Computed values

## amorphous HfO2 with 6.7 OH per nm², tricarbonyl(trimethylenemethane)ruthenium adsorbed on a full inhibitor layer of 3-hexyne (bound by hexyne + H* → C6H11*; 2.5 per nm²), 1.19 nm² cell
r²SCAN+rVV10 results
remark: one patch of a glass that a learned potential made
d(O_ads–H_surf), shortest: 2.00 angstrom
precursor Ru height above the top non-hydrogen atom of the undisturbed layer: 1.4 angstrom
net molecular charge in the adsorbed state (Bader partitioning): -0.01 e

## amorphous Si3N4 surface with 4.3 NH2 nm⁻² and 4.3 NH nm⁻², MoO2Cl2 adsorbed on a full inhibitor layer of CF3COOH (bound by CF3COOH + NH2* → C2O2F3* + NH3; 3.4 per nm²), less one molecule per cell,, 1.16 nm² cell
r²SCAN+rVV10 results
remark: one patch of a glass that a learned potential made; the slab has a lower form
d(O_ads–H_surf), shortest: 2.11 angstrom
d(Mo_ads–N_surf), shortest: 2.40 angstrom
precursor Mo height above the top non-hydrogen atom of the undisturbed layer: -2.0 angstrom
net molecular charge in the adsorbed state (Bader partitioning): -0.13 e

## model native oxide of Cu: Cu2O(100), bridging OH coverage 5.6 per nm², tricarbonyl(trimethylenemethane)ruthenium adsorbed, 1.43 nm² cell
r²SCAN+rVV10 results
d(O_ads–H_surf), shortest: 2.21 angstrom
net molecular charge in the adsorbed state (Bader partitioning): -0.01 e

## OH-terminated amorphous SiO2 (4.1 OH nm⁻²), Mo(CO)6 adsorbed, 1.45 nm² cell
r²SCAN+rVV10 results
remark: one patch of a glass that a learned potential made; the slab has a lower form
d(O_ads–H_surf), shortest: 1.90 angstrom
net molecular charge in the adsorbed state (Bader partitioning): 0.00 e

## amorphous MoO3 with an OH density of 4.1 nm⁻², as a model of native Mo oxide, bis(acetylacetonato)dioxomolybdenum adsorbed, 1.46 nm² cell
r²SCAN+rVV10 results
remark: one patch of a glass that a learned potential made
d(O_ads–H_surf), shortest: 1.57 angstrom
maximum Mo-O bond elongation upon adsorption: 4 %
net molecular charge in the adsorbed state (Bader partitioning): 0.12 e

## OH-terminated amorphous InGaZnO4 (6.9 OH nm⁻²), tricarbonyl(trimethylenemethane)ruthenium adsorbed on a full inhibitor layer of (dimethylamino)trimethylsilane (bound by SiMe3(NMe2) + H* → SiC3H9* + C2H7N; 3.4 per nm²), less one molecule per cell,, 1.16 nm² cell
r²SCAN+rVV10 results
remark: one patch of a glass that a learned potential made; the slab has a lower form
d(O_ads–H_surf), shortest: 2.30 angstrom
precursor Ru height above the top non-hydrogen atom of the undisturbed layer: 1.6 angstrom
net molecular charge in the adsorbed state (Bader partitioning): -0.02 e

## bare Mo(110) surface, H2O adsorbed on a full inhibitor layer of aniline (bound by aniline → C6H6N* + ½ H2; 2.6 per nm²), 1.54 nm² cell
r²SCAN+rVV10 results
d(O_ads–H_surf), shortest: 2.18 angstrom
net molecular charge in the adsorbed state (Bader partitioning): -0.01 e

## amorphous Si2N2O with 1.7 NH2, 3.4 OH and 3.4 NH per nm², MoO2Cl2 adsorbed on a full inhibitor layer of (dimethylamino)trimethylsilane (bound by SiMe3(NMe2) + H* → SiC3H9* + C2H7N; 2.5 per nm²), less one molecule per cell,, 1.18 nm² cell
r²SCAN+rVV10 results
remark: one patch of a glass that a learned potential made; the slab has a lower form
d(O_ads–H_surf), shortest: 2.12 angstrom
d(Mo_ads–O_surf), shortest: 2.48 angstrom
d(Mo_ads–N_surf), shortest: 2.28 angstrom
precursor Mo height above the top non-hydrogen atom of the undisturbed layer: -2.1 angstrom
net molecular charge in the adsorbed state (Bader partitioning): -0.26 e

## OH-terminated amorphous Al2O3 (7.2 OH nm⁻²), MoO2Cl2 adsorbed on a full inhibitor layer of pyrrole (bound by pyrrole + OH* → C4H4N* + H2O; 2.7 per nm²), less one molecule per cell,, 1.11 nm² cell
r²SCAN+rVV10 results
remark: one patch of a glass that a learned potential made; the slab has a lower form
d(O_ads–H_surf), shortest: 2.07 angstrom
shortest molybdenum–carbon distance, from the molecule to an inhibitor: 2.45 angstrom
d(O_ads–Al_surf), shortest: 1.95 angstrom
precursor Mo height above the top non-hydrogen atom of the undisturbed layer: -0.3 angstrom
net molecular charge in the adsorbed state (Bader partitioning): -0.42 e